First-principles data

Crystal; Case; Theory; Remark; Result
Ir(CH2CHCH2)(CO)2* → Ir(CH2CHCH2)(CO)* + CO* on Ir(100); -; r2SCAN+rVV10//rev-vdW-DF2; the same calculation in rev-vdW-DF2 missed its lab check; barrier height from the adsorbed reactant to the transition state 0.03 eV
SiI3CH2CHCH2* → SiI2CH2CHCH2* + I* on Co/Si-terminated CoSi2(110); -; r2SCAN+rVV10//rev-vdW-DF2; the same calculation in rev-vdW-DF2 missed its lab check; "barrier height from the adsorbed reactant to the transition state 0.55 eV; TS energy vs. gas-phase reactant -1.46 eV"
reaction Hf(HN(CH3)2)(NH2)(Cp)* → Hf(NH2)(Cp)* + HN(CH3)2* on Hf/N-terminated HfN(100); -; r2SCAN+rVV10//rev-vdW-DF2; the same calculation in rev-vdW-DF2 missed its lab check; barrier height from the adsorbed reactant to the transition state 0.11 eV
Si2Cl6* → 2 SiCl3* over Br-covered, Si-terminated NbSi2(10-12) at an Br density of 5.2 nm⁻²; slab cell with a surface area of 1.53 nm²; RPBE//rev-vdW-DF2; "the surface itself rearranges; the barrier may be too low, as DFT didn't follow the whole path; the reactant is unbound in this method, so this means little"; barrier height from the adsorbed reactant to the transition state 2.02 eV
the reaction cyclo[C(CH3)CH2CH2CH2CH]* → cyclo[C(CH3)CH2CH2CHCH]* + H* on Si-terminated HfSi(210) (axes b < c < a); -; optB88-vdW//rev-vdW-DF2; the same calculation in rev-vdW-DF2 missed its lab check; "barrier height from the adsorbed reactant to the transition state 0.96 eV; TS energy vs. gas-phase reactant -0.05 eV"
N2H4* → NH2NH* + H* on Mo(321) precovered with 3.0 (CH3)3CN/nm²; slab cell with a surface area of 1.67 nm²; optB88-vdW//rev-vdW-DF2; "the same calculation in rev-vdW-DF2 missed its lab check on clean surfaces' barriers; the layer has a lower arrangement that the search missed; the search may have missed a lower arrangement of the layer"; barrier height from the adsorbed reactant to the transition state 0.62 eV
H elimination from adsorbed Ru(dmpd)2, Ru(dmpd)2* → Ru(CH3C(CH2)CHC(CH2)CH2)(dmpd)* + H*, on Ru(10-15) at a CO precoverage of 5.9 nm⁻²; 1.69 nm² cell, dmpd: 2,4-dimethylpentadienyl; r2SCAN+rVV10//rev-vdW-DF2; the same calculation in rev-vdW-DF2 missed its lab check on clean surfaces' barriers; barrier height from the adsorbed reactant to the transition state 0.32 eV
H elimination from adsorbed Si2H6 to adsorbed SiH3SiH2 on Si-terminated IrSi(011) (lattice axes b < a < c) carrying 5.1 F/nm²; slab cell with a surface area of 1.57 nm²; optB88-vdW//rev-vdW-DF2; "the same calculation in rev-vdW-DF2 missed its lab check on clean surfaces' barriers; an adsorbed state may be short-lived; it may split as it lands"; barrier height from the adsorbed reactant to the transition state 0.14 eV
reaction Ti(CH3)2Cp2* → Ti(CH2)(CH3)Cp2* + H* on Si-terminated C54-TiSi2(111) precovered with 5.5 I per nm²; slab cell with a surface area of 1.82 nm²; r2SCAN+rVV10//rev-vdW-DF2; "the same calculation in rev-vdW-DF2 missed its lab check on clean surfaces' barriers; the surface itself rearranges; the layer rearranges into a higher form than its reference, and a lower one may exist"; barrier height from the adsorbed reactant to the transition state 1.32 eV
reaction Ru(CH3NC(CH3)NCH2)(Me-amd)* → Ru(Me-amd)* + CH3NC(CH3)NCH2* on Al/Ru-terminated RuAl(110); Me-amd: N,N'-dimethylacetamidinate; optB88-vdW//rev-vdW-DF2; "the same calculation in rev-vdW-DF2 missed its lab check; the barrier may be too low, as DFT didn't follow the whole path; the barrier may be far too high, as the path may not begin at the reactant's lowest pose"; barrier height from the adsorbed reactant to the transition state 1.66 eV
reaction Pt(CH3)3(Cp)* → Pt(CH2)(CH3)2(Cp)* + H* on Si-terminated PtSi(011) (axes b < a < c) precovered with 17.7 Pt per nm²; slab cell with a surface area of 1.58 nm²; rev-vdW-DF2; "this method missed its lab check on clean surfaces' barriers; an adsorbed state may be short-lived; the barrier may be far too high, as the path may not begin at the reactant's lowest pose"; barrier height from the adsorbed reactant to the transition state 0.65 eV
CH3CHCHCH2* dissociation to CH2CHCHCH2* + H* at the (100) surface of rhodium; -; optB88-vdW//rev-vdW-DF2; the same calculation in rev-vdW-DF2 missed its lab check; barrier height from the adsorbed reactant to the transition state 0.38 eV